Calculated properties

At the r2SCAN meta-GGA level, Si in dilute solid solution in Cd1 Eu1 Pb1 (P6$_3$mc) (remark: it replaces Pb) shows a dissolution energy at saturation of 0.38 eV and a ΔV on adding the solute of -16.7 Å³ per solute atom. According to r2SCAN meta-GGA, a dilute boron-for-silicon substitution in Fe2 Sc3 Si3 (Cmcm) has a dissolution energy at saturation of 0.89 eV and a ΔV on adding the solute of -9.1 Å³ per solute atom. According to r2SCAN meta-GGA, Au in dilute solid solution in Mn2 Nb1 (P6$_3$/mmc) (remark: it replaces Mn) has a dissolution energy at saturation of 0.82 eV and a ΔV on adding the solute of 6.6 Å³ per solute atom. At the r2SCAN meta-GGA level, Bi in dilute solid solution in Al1 N2 Ti1 (P4/mmm) (remark: it replaces Al) shows a dissolution energy at saturation of 5.64 eV and a ΔV on adding the solute of 17.0 Å³ per solute atom. According to r2SCAN meta-GGA, La in dilute solid solution in Hf1 Pd1 Sb1 (Pnma) (remark: it replaces Hf) has a dissolution energy at saturation of 0.80 eV and a ΔV on adding the solute of 14.9 Å³ per solute atom. According to r2SCAN meta-GGA, a dilute carbon-for-silicon substitution in zirconium disilicide (ZrSi$_2$) (Cmcm) has a dissolution energy at saturation of 2.64 eV and a ΔV on adding the solute of -10.4 Å³ per solute atom. According to r2SCAN meta-GGA, Ir in dilute solid solution in Bi1 O2 Y2 (I4/mmm) (remark: it replaces Bi) has a dissolution energy at saturation of 2.03 eV and a ΔV on adding the solute of 4.4 Å³ per solute atom. At the r2SCAN meta-GGA level, Ru in dilute solid solution in L10 CoPt (remark: it replaces Co) shows a dissolution energy at saturation of 0.50 eV, a ΔV on adding the solute of 3.8 Å³ per solute atom and an impurity magnetic moment of 1.4 Bohr magnetons. At the r2SCAN meta-GGA level, a dilute Ca solute on Ta's site in alpha-Ta2C (P-3m1) shows a dissolution energy at saturation of 2.91 eV and a ΔV on adding the solute of 6.7 Å³ per solute atom. At the r2SCAN meta-GGA level, Ca in dilute solid solution in Ru2 Y5 (C2/c) (remark: it replaces Y) shows a dissolution energy at saturation of 0.30 eV and a ΔV on adding the solute of 1.8 Å³ per solute atom. According to r2SCAN meta-GGA, As in dilute solid solution in α-Ta$_3$Ge (remark: it replaces Ge) has a dissolution energy at saturation of 0.00 eV and a ΔV on adding the solute of -0.8 Å³ per solute atom. At the r2SCAN meta-GGA level, Sn in dilute solid solution in L12 MnNi$_3$ (Pm$\bar{3}$m) (remark: it replaces Mn) shows a dissolution energy at saturation of 0.21 eV and a ΔV on adding the solute of 5.8 Å³ per solute atom. According to r2SCAN meta-GGA, Y in dilute solid solution in Rh4 Si5 (P2$_1$/m) (remark: it replaces Rh) has a dissolution energy at saturation of 2.75 eV and a ΔV on adding the solute of 13.7 Å³ per solute atom. At the r2SCAN meta-GGA level, Sb in dilute solid solution in Cu4 Hf3 Si2 (P$\bar{6}$2m) (remark: it replaces Si) shows a dissolution energy at saturation of 0.58 eV and a ΔV on adding the solute of 10.3 Å³ per solute atom. According to r2SCAN meta-GGA, Ba in dilute solid solution in L12 Ni$_3$Ge (Pm$\bar{3}$m) (remark: it replaces Ge) has a dissolution energy at saturation of 4.80 eV and a ΔV on adding the solute of 16.5 Å³ per solute atom. At the r2SCAN meta-GGA level, Cu in dilute solid solution in Co1 Ga1 Zr1 (P$\bar{6}$2m) (remark: it replaces Co) shows a dissolution energy at saturation of -0.14 eV and a ΔV on adding the solute of 1.9 Å³ per solute atom. At the r2SCAN meta-GGA level, Al in dilute solid solution in B2 Mg2 Ni1 Rh5 (P4/mbm) (remark: it replaces Ni) shows a dissolution energy at saturation of -0.12 eV and a ΔV on adding the solute of 2.3 Å³ per solute atom. According to r2SCAN meta-GGA, a dilute Ba solute in ThCr2Si2-type SrCo2Si2 (I4/mmm) (remark: it replaces Sr) has a dissolution energy at saturation of 0.44 eV and a ΔV on adding the solute of 6.4 Å³ per solute atom. At the r2SCAN meta-GGA level, Au in dilute solid solution in ordered TiGe$_{0.5}$Si$_{0.5}$ (P2$_1$/m) (remark: it replaces Ge) shows a dissolution energy at saturation of 1.05 eV and a ΔV on adding the solute of 5.9 Å³ per solute atom. At the r2SCAN meta-GGA level, Si in dilute solid solution in O8 Ru3 Ti1 (Immm) (remark: it replaces Ti) shows a dissolution energy at saturation of 0.83 eV and a ΔV on adding the solute of -7.2 Å³ per solute atom. According to r2SCAN meta-GGA, Al in dilute solid solution in monoclinic Nb$_6$C$_5$ (C2/m) (remark: it replaces Nb) has a dissolution energy at saturation of 1.20 eV and a ΔV on adding the solute of -2.6 Å³ per solute atom. At the r2SCAN meta-GGA level, a dilute Cu solute in CaIrZn3 (P4/nmm) (remark: it replaces Ir) shows a dissolution energy at saturation of 0.08 eV and a ΔV on adding the solute of -3.7 Å³ per solute atom. At the r2SCAN meta-GGA level, Ga in dilute solid solution in In3 Zr1 (I4/mmm) (remark: it replaces In) shows a dissolution energy at saturation of 0.09 eV and a ΔV on adding the solute of -7.0 Å³ per solute atom. According to r2SCAN meta-GGA, a dilute In solute in SrCo2Al9 (P6/mmm) (remark: it replaces Al) has a dissolution energy at saturation of 0.36 eV and a ΔV on adding the solute of 4.9 Å³ per solute atom.